crystal; symmetry; system; method; remark; energy of dissociatively adsorbed H2O with adjacent fragments, using the r²SCAN functional [eV]
Fe4BaCsAs4; Cmmm; (010) face; r²SCAN; on (010), O next to Ba and Cs, H to As and Ba; -0.72
TmFe2Al; P63/mmc; (0001) surface; r²SCAN; on (0001), O next to Al and Tm, H to Fe; -2.84
C54 TiGe2; Fddd; (001) surface; r²SCAN; on (001), O next to Ti, H to Ge; -1.12
SnTa8; I4/mmm; (001) face; r²SCAN; on (001), next to Ta; -2.96
Mn4Co3; R-3; (14-50) surface; r²SCAN; on (14−50), O next to Mn, H to Co and Mn; -1.97
Fe6DyGe6; Cmcm; (010) face; r²SCAN; on the DyFe2Ge2 side of (010), O next to Dy and Fe, H to Dy, Fe and Ge; -0.85